DFT results

crystal  symmetry  system  functional  remark  result
α-quartz SiO2  P3221  As on Si's site next to N on O's site, charge 0, atom: N with 1 As at 1.66 Å and 1 Si at 1.67 Å, part of the defect  r2SCAN ΔSCF  such values missed their lab check  N 1s core-level shift with respect to N_O in the -1 charge state 2.92 eV; initial-state N 1s binding-energy shift with respect to the N_O defect with charge -1 3.13 eV; final-state relaxation contribution to the N 1s BE shift (reference: N on the O sublattice at charge -1) -0.21 eV
β-Si3N4  -  Si-site Rh (RhSi), charge +1, atom: N with 2 Si at 1.75 to 1.76 Å and 1 Rh at 1.82 Å, 1.8 Å from the defect  HSE06 ΔSCF on r2SCAN geometries  such values missed their lab check  N 1s binding energy shift with respect to the corresponding site in the pristine bulk 1.29 eV; N 1s core-level shift with respect to the site-averaged pristine bulk value 0.98 eV